CrVO3 (R3c) (start: r²SCAN) was studied in spin-polarised G₀W₀@r2SCAN (with PBEsol+U's spin-orbit coupling added), where its Eg (r²SCAN+G₀W₀+SOC) equals 1.45 eV, its conduction band edge spin splitting (r2SCAN+G0W0 with SOC) equals 0.00 eV and its spin-orbit-corrected offset of the lowest empty d level above EC in single-shot GW starting from r2SCAN equals 0.00 eV.
tavorite-type Fe(SO4)F (C2/c) (start: r²SCAN) was studied in spin-polarised G₀W₀@r2SCAN (with PBEsol+U's spin-orbit coupling added), where its Eg (r²SCAN+G₀W₀+SOC) equals 4.21 eV, its conduction band edge spin splitting (r2SCAN+G0W0 with SOC) equals 0.00 eV and its spin-orbit-corrected offset of the lowest empty d level above EC in single-shot GW starting from r2SCAN equals 0.00 eV.
Within spin-polarised G₀W₀@r2SCAN (with PBE+U's spin-orbit coupling added), MnAl2O4 spinel (Fd-3m) (start: r²SCAN) is found to have an Eg (r²SCAN+G₀W₀+SOC) of 5.31 eV, a conduction band edge spin splitting (r2SCAN+G0W0 with SOC) of 0.00 eV and a spin-orbit-corrected offset of the lowest empty d level above EC in single-shot GW starting from r2SCAN of 1.62 eV.
alpha-FeSO4 (start: r²SCAN) was studied in spin-polarised G₀W₀@r2SCAN (with PBEsol+U's spin-orbit coupling added), where its Eg (r²SCAN+G₀W₀+SOC) equals 3.91 eV, its conduction band edge spin splitting (r2SCAN+G0W0 with SOC) equals 0.00 eV and its spin-orbit-corrected offset of the lowest empty d level above EC in single-shot GW starting from r2SCAN equals 0.00 eV.